{"formula": "Nb2Zr4Sc4KC9F2", "sg": "#160", "xc": "r2SCAN+rVV10", "heat of formation [eV atom⁻¹]": -1.26}
{"formula": "NiBa4O5", "sg": "#87", "case": "spin-unpolarized", "xc": "r2SCAN", "heat of formation [eV atom⁻¹]": -2.13}
{"formula": "lithium rhenate(VII)", "sg": "#2", "measured": "LiReO4 (phase not stated): formation enthalpy = -1060.4 kJ/mol (298.15 K)", "xc": "r2SCAN", "heat of formation [eV atom⁻¹]": -1.99}
{"formula": "RhSn10Ge4SbO32", "sg": "Cm", "xc": "HSE06", "heat of formation [eV atom⁻¹]": -1.59}
{"formula": "MgLiOF", "sg": "#129", "xc": "r2SCAN", "heat of formation [eV atom⁻¹]": -3.04}
{"formula": "CdHgGeS4", "sg": "#82", "xc": "HSE06+D3", "heat of formation [eV atom⁻¹]": -0.46}
{"formula": "Zn2PtTa5", "sg": "#115", "xc": "r2SCAN", "heat of formation [eV atom⁻¹]": -0.15}
{"formula": "CdSrO2", "sg": "#166", "xc": "r2SCAN", "heat of formation [eV atom⁻¹]": -1.95}
{"formula": "Zr8Ge2C7", "sg": "#166", "xc": "r2SCAN", "heat of formation [eV atom⁻¹]": -0.86}
{"formula": "Ge2SiO6", "sg": "#72", "xc": "r2SCAN+rVV10", "heat of formation [eV atom⁻¹]": -2.17}
{"formula": "Sc4GeP3", "sg": "#221", "xc": "r2SCAN", "heat of formation [eV atom⁻¹]": -1.40}
{"formula": "ScCrTa2O8", "sg": "Imm2", "xc": "HSE06", "heat of formation [eV atom⁻¹]": -3.00}